Calculated properties

| Compound | Case | Method | Remark | Result |
|---|---|---|---|---|
| bare Ir(111) | C atom (bonded to 3 H and Si; one of 2 alike) of intact adsorbed SiMe2(NMe2)2, coverage 0.98 per nm² | r²SCAN ΔSCF on r²SCAN+rVV10 geometries | its lab check passed, but had no case like this; the hole is probably overscreened in this small cell | core-level C 1s binding energy (from the Fermi level, calibrated to one measured line) 284.35 eV |
| clean amorphous InGaZnO₄ | C atom (in C4H10Al; bonded to 2 H, C and Al; C-C 1.53 Å, C-Al 1.97 Å) of reacted AlEt3 (split into C4H10Al (on O) and C2H5 (on Ga)), surface concentration Γ = 0.86 nm⁻² | HSE06 ΔSCF on r²SCAN+rVV10 geometries | its lab check passed, but had no case like this; one small patch, and a learned potential made the glass; other products may be lower | core-level C 1s binding energy (from the vacuum level of the adsorbate-free surface, calibrated to one measured line) 288.75 eV |
| bare NiAl(110) | C atom (bonded to H and 2 C, and to Ni of the surface; one of 2 alike) of intact adsorbed thiophene, coverage 1.08 per nm² | RPBE ΔSCF on r²SCAN+rVV10 geometries | its lab check passed, but had no case like this | core-level C 1s binding energy (from the Fermi level, calibrated to one measured line) 284.41 eV |
| uncovered (111) face of rhodium | C atom (bonded to H, O and 2 C) of intact adsorbed AlMe2(OiPr), surface concentration Γ = 1.01 nm⁻² | r²SCAN ΔSCF on r²SCAN+rVV10 geometries | its lab check passed, but had no case like this; partly dissociated, with a bond stretched by over 18%; at best metastable, as a reacted form is lower | core-level C 1s binding energy (from the Fermi level, calibrated to one measured line) 285.94 eV |
| clean m-HfO₂(1̄11) | C atom (bonded to 2 H, C and Zn) of intact adsorbed ZnEt2, surface concentration Γ = 0.76 nm⁻² | PBEsol ΔSCF on r²SCAN+rVV10 geometries | its lab check passed, but had no case like this | core-level C 1s binding energy (from the vacuum level of the adsorbate-free surface, calibrated to one measured line) 288.98 eV |
| clean RuAl(110) surface | C atom (in C2H5S; bonded to 2 H, C and S) of reacted EtSH (split into C2H5S (on Ru) and H (on Ru)), surface concentration Γ = 1.00 nm⁻² | RPBE ΔSCF on r²SCAN+rVV10 geometries | its lab check passed, but had no case like this; other products may be lower | core-level C 1s binding energy (from the Fermi level, calibrated to one measured line) 284.51 eV |
| amorphous SiO₂ with a surface fluorine density of 4.1 nm⁻² | C atom (bonded to H, N and C; one of 2 alike) of intact adsorbed pyridine, surface concentration Γ = 0.69 nm⁻² | PBEsol ΔSCF on r²SCAN+rVV10 geometries | its lab check passed, but had no case like this; one small patch, and a learned potential made the glass; the surface is metastable, as it has a lower form | core-level C 1s binding energy (from the vacuum level of the adsorbate-free surface, calibrated to one measured line) 292.21 eV |
| uncovered (110) face of molybdenum | C atom (bonded to H and 2 C, and to Mo of the surface; C-C 1.43 to 1.45 Å, C-surface Mo 2.53 Å) of intact adsorbed pyridine, surface concentration Γ = 0.89 nm⁻² | RPBE ΔSCF on r²SCAN+rVV10 geometries | its lab check passed, but had no case like this | core-level C 1s binding energy (from the Fermi level, calibrated to one measured line) 284.55 eV |
| H/Si(100)-(2×1) (1 ML, one H per dimer atom) | C atom (in C4H10AlO; bonded to H, O and 2 C) of the adsorbed product of the step Si-H* + AlMe2(OiPr) → Si-AlMe(OiPr)* + CH4, surface concentration Γ = 0.85 nm⁻² | PBEsol ΔSCF on r²SCAN+rVV10 geometries | its lab check passed, but had no case like this; the product may have lower forms | core-level C 1s binding energy (from the vacuum level of the adsorbate-free surface, calibrated to one measured line) 290.87 eV |
| gaseous propene | C atom (bonded to 3 H and C), isolated-molecule calculation | r²SCAN ΔSCF on r²SCAN+rVV10 geometries | - | core-level C 1s binding energy (from the vacuum level, calibrated to one measured line) 290.88 eV; core-level C 1s binding-energy shift (relative to C bonded to 4 H in gaseous CH4) 0.03 eV; initial-state part of the C 1s shift (relative to C bonded to 4 H in gaseous CH4) 0.47 eV; final-state (screening) part of the C 1s shift (relative to C bonded to 4 H in gaseous CH4) -0.44 eV |
| uncovered (0001) face of ruthenium | C atom (bonded to 3 H and N; one of 8 alike) of intact adsorbed Ta(NMe2)5, surface concentration Γ = 0.99 nm⁻² | PBEsol ΔSCF on r²SCAN+rVV10 geometries | its lab check passed, but had no case like this; at best metastable, as a reacted form is lower | core-level C 1s binding energy (from the Fermi level, calibrated to one measured line) 285.38 eV |
| bilayer of a-Al₂O₃ on top of a-InGaZnO₄ | added C atom (bonded to 1 H at 1.09 Å and 3 O at 1.39 to 1.42 Å; 0.6 Å into the amorphous InGaZnO4 from the interface) at C on O's site with added H (charge +4; spin moment 1 μB; 0.4 Å into the amorphous InGaZnO4 from the interface) in a stack | PBEsol ΔSCF on HSE06 geometries | atoms' shifts narrowly missed their lab check; one small model of the interface; the mean of any spin-split line; includes a wider rearrangement of the stack; atoms move off their sites; a lower structure may be missing | core-level C 1s binding energy (from the valence band maximum of amorphous InGaZnO4, calibrated to one measured line) 287.90 eV |
| pristine CoSi₂(111) terminated by a complete Si–Co–Si triple layer | C atom (bonded to O and W; one of 4 alike) of intact adsorbed W(CO)6, surface concentration Γ = 0.91 nm⁻² | r²SCAN ΔSCF on r²SCAN+rVV10 geometries | its lab check passed, but had no case like this; partly dissociated, with a bond stretched by over 18%; at best metastable, as a reacted form is lower | core-level C 1s binding energy (from the Fermi level, calibrated to one measured line) 285.80 eV |
| gaseous vinyltrimethylsilane (SiMe3(vinyl)) | C atom (bonded to 3 H and Si; one of 3 alike), isolated-molecule calculation | HSE06 ΔSCF on r²SCAN+rVV10 geometries | - | core-level C 1s binding energy (from the vacuum level, calibrated to one measured line) 289.75 eV; core-level C 1s binding-energy shift (relative to C bonded to 4 H in gaseous CH4) -1.09 eV |
| gaseous pentakis(dimethylamido)niobium (Nb(NMe2)5) | C atom (bonded to 3 H and N; one of 10 alike), isolated molecule | RPBE ΔSCF on r²SCAN+rVV10 geometries | its lab check passed, but lacked some of these elements | core-level C 1s binding energy (from the vacuum level, calibrated to one measured line) 290.48 eV; core-level C 1s binding-energy shift (relative to C bonded to 4 H in gaseous CH4) -0.36 eV |
| bare NiSi(010), in the setting Pnma, whose b is the shortest axis | C atom (bonded to 3 H and C; 3.0 Å above the adsorbate-free surface's top heavy atom; one of 2 alike) of intact adsorbed AlEt3, coverage 0.89 per nm² | r²SCAN ΔSCF on r²SCAN+rVV10 geometries | its lab check passed, but had no case like this; the thin slab distorts; the surface is metastable, as it has a lower form; at best metastable, as a reacted form is lower | core-level C 1s binding energy (from the Fermi level, calibrated to one measured line) 284.14 eV |
| hydroxylated cubic bixbyite Y₂O₃(111) (3.1 bridging OH/nm²) | C atom (in C6H6N; bonded to H and 2 C, and to Y of the surface; one of 2 alike) of the adsorbed product of the step OH* + aniline → NHPh* + H2O, surface concentration Γ = 0.52 nm⁻² | r²SCAN ΔSCF on r²SCAN+rVV10 geometries | its lab check passed, but had no case like this; the product may have lower forms | core-level C 1s binding energy (from the vacuum level of the adsorbate-free surface, calibrated to one measured line) 288.33 eV |
| amorphous Al2O3 with 7.2 OH per nm² | C atom (bonded to 3 H and C; one of 2 alike) of intact adsorbed iPrOH, coverage 0.90 per nm² | r²SCAN ΔSCF on r²SCAN+rVV10 geometries | one small patch, and a learned potential made the glass; the surface is metastable, as it has a lower form | core-level C 1s binding energy (from the vacuum level of the adsorbate-free surface, calibrated to one measured line) 290.70 eV |
| gaseous (tert-butylimido)tris(ethylmethylamido)tantalum (Ta(NtBu)(NEtMe)3) | C atom (bonded to 2 H, N and C; one of 3 alike), isolated-molecule calculation | HSE06 ΔSCF on r²SCAN+rVV10 geometries | its lab check passed, but lacked some of these elements | core-level C 1s binding energy (from the vacuum level, calibrated to one measured line) 290.85 eV; core-level C 1s binding-energy shift (relative to C bonded to 4 H in gaseous CH4) 0.01 eV |
| bare W(110) | C atom (bonded to H and 2 N, and to 2 W of the surface) of intact adsorbed 1,2,4-triazole, coverage 0.88 per nm² | r²SCAN ΔSCF on r²SCAN+rVV10 geometries | its lab check passed, but had no case like this | core-level C 1s binding energy (from the Fermi level, calibrated to one measured line) 285.95 eV |
| gaseous benzotriazole | C atom (bonded to H and 2 C; C-C 1.38 to 1.40 Å), isolated-molecule calculation | RPBE ΔSCF on r²SCAN+rVV10 geometries | - | core-level C 1s binding energy (from the vacuum level, calibrated to one measured line) 290.45 eV; core-level C 1s binding-energy shift (relative to C bonded to 4 H in gaseous CH4) -0.39 eV |
| uncovered (111) face of platinum | C atom (in C3H9Si; bonded to 3 H and Si; one of 3 alike) of reacted SiMe3Cl (split into C3H9Si (on Pt) and Cl (on Pt)), surface concentration Γ = 0.94 nm⁻² | RPBE ΔSCF on r²SCAN+rVV10 geometries | its lab check passed, but had no case like this; other products may be lower | core-level C 1s binding energy (from the Fermi level, calibrated to one measured line) 283.01 eV |
| uncovered (111) face of copper | C atom (bonded to H, 2 C and Hf; one of 5 alike) of intact adsorbed HfCp(NMe2)3, surface concentration Γ = 0.67 nm⁻² | PBEsol ΔSCF on r²SCAN+rVV10 geometries | its lab check passed, but had no case like this; a charge-transfer final state, so the main line may lie higher | core-level C 1s binding energy (from the Fermi level, calibrated to one measured line) 285.33 eV |
| bare TiN(100) | C atom (bonded to 2 O and C, and to N of the surface) of intact adsorbed CF3COOH, coverage 0.86 per nm² | PBEsol ΔSCF on r²SCAN+rVV10 geometries | its lab check passed, but had no case like this; at best metastable, as a reacted form is lower | core-level C 1s binding energy (from the Fermi level, calibrated to one measured line) 289.20 eV |